[DD-RSH-CAM] MgSnP2 (I-42d), +3.6% uniaxial strain along [110], other dimensions held: computed band gap = 1.88 eV
[r2SCAN+rVV10] Ga4PAs2Bi (No. 38): cell volume per atom = 24.0 Å³ per atom
[r²SCAN] Co8N (No. 225), sheared by +4.5% between the [001] and [110] axes: frequency of the lowest Γ-point optical mode (negative values denote imaginary frequencies) = 91.93 cm-1
[PBEsol] NaAsTe2 (No. 160): frequency of the lowest Γ-point optical mode (negative values denote imaginary frequencies) = 99.70 cm-1
[WC] ScNiGe (No. 186) (remark: doubtful: it includes the strain energy of another functional's geometry): E_f = -0.83 eV per atom
[r²SCAN] MgPdGa (No. 187): electrical resistivity at 300 K = 8.6 uOhm cm
[mBJ] Y2SnSe4 (No. 12): hole effective mass mh* harmonically averaged over directions = 0.560 m0
[LDA] VBiO5 (No. 15), +1.5% biaxial strain in (001), no Poisson relaxation: ΔE vs. the undeformed cell = 2.090 meV/atom, average in-plane normal stress (+ tensile, − compressive) = 1.423 GPa
[HSE06] Sn2TiS3Se3 (No. 156): computed band gap = 0.98 eV
[PBEsol] MoCuAl4 (No. 166): computed band gap = 0.00 eV
[PBEsol+DMFT] NiSnF6 (No. 148), under uniaxial strain of -2% in the [0001] direction: long-time d-shell moment in the paramagnet (maximum over sites) = 1.930 μB, max. instantaneous d moment = 1.948 μB
[HSE06] shirokshinite (KNaMg2Si4O10F2), under uniaxial strain of -1.5% in the [100] direction: computed band gap = 7.28 eV
[r²SCAN] CsRbPb2STe2 (Cm), +1.8% shear strain between [001] and [010]: frequency of the lowest Γ-point optical mode (negative values denote imaginary frequencies) = 19.91 cm-1, ⟨ε∞⟩ = 6.102, direction-averaged n(0) = 2.470
[HSE06] BaTiS3 (No. 167), cell parameters taken from BaHfS3: computed band gap = 0.82 eV [observed: unstrained BaTiS3 (hexagonal, P63cm): band gap = 0.3 eV (approximate value)]
[LDA] CoCuSn8 (No. 21): cell volume per atom = 22.0 Å³ per atom
[optPBE-vdW] beta-HgS (No. 216), +1% strain along the [001] axis, no transverse cell relaxation: frequency of the lowest Γ-point optical mode (negative values denote imaginary frequencies) = 145.4 cm-1
[PBEsol] Al2B3N5 (I-4m2), at 4 GPa: cell volume per atom = 7.4 Å³ per atom
[HSE06] Ru3NiSi2 (P-4m2): computed band gap = 0.00 eV
[PBEsol] Y2ScIn3Se6 (C2/m) (remark: doubtful: it relaxed to a cell whose proportions differ from the given one's by over 8%): electron effective mass = 0.65 m0
[r²SCAN] AlB4N5 (R3m): frequency of the lowest Γ-point optical mode (negative values denote imaginary frequencies) = 183.9 cm-1, average κL at room temperature = 190.3 W/m-K, κ_lat ⊥ c at room temperature = 246.4 W/m-K, κl,avg (300 K, no isotope scattering) = 231.8 W/m-K
[r²SCAN] Rh2CuGe (P4/mmm): E_f = -0.30 eV per atom
[PBEsol] Cd3Zn3S4Te2 (P3m1) (remark: without LO-TO splitting): highest phonon wavenumber at q = 0 (without LO–TO splitting) = 325 cm-1
[HSE06] B3 BeS, under uniaxial strain of +1% in the [001] direction: computed band gap = 4.11 eV [observed: unstrained BeS (F-43m): band gap = 5.5 eV]
[r²SCAN] Sr2TaNbF14 (Pm), +0.75% biaxial strain in the (001) plane: distance from Ta to its farthest first-shell neighbor = 2.012 angstrom, strain perpendicular to the (001) plane = -0.566 %
[r²SCAN] Hf2N (No. 141), cell parameters taken from Ti2N (remark: without LO-TO splitting): highest phonon wavenumber at q = 0 (without LO–TO splitting) = 752 cm-1
[HLE16] NaH3N3C3O3Cl (R3m), -0.75% biaxial strain in the (0001) plane: ⟨ε∞⟩ = 2.093, direction-averaged n(0) = 1.447, birefringence Δn (ne − no) = -0.239
[r²SCAN] ScBi2SbS6 (No. 1), +2.4% strain along the [001] axis, no transverse cell relaxation (remark: without LO-TO splitting): highest phonon wavenumber at q = 0 (without LO–TO splitting) = 352 cm-1
[PBEsol] CsLiHfBr4Cl2 (No. 5): Debye characteristic temperature from elastic data = 113.5 K
[PBEsol] Ti2Pd3Ag (No. 99): ρ0 × λ (∥ c) = 33.30 10⁻¹⁶ Ω m²
[PBEsol] alpha-cristobalite SiO2 (P41212), +3% uniaxial strain along [001]: ΔE vs. the undeformed cell = 1.732 meV/atom, uniaxial tensile stress (negative in compression) = 1.237 GPa
[PET-MAD-S 1.6 (machine-learned potential)] B2Al3P2As3 (No. 160): elastic constant C44 = 53.14 GPa, VRH Poisson's ratio = 0.229, empirically predicted hardness HV = 9.125 GPa, polycrystalline P-wave velocity = 6.951 km s⁻¹, isotropic aggregate VS = 4.123 km s⁻¹, Debye characteristic temperature from elastic data = 517.0 K
[HSE03+SOC] WRuAl2 (Ama2) (remark: doubtful): electronic density of states near the Fermi level (within about 0.2 eV) = 0.386 states/eV per atom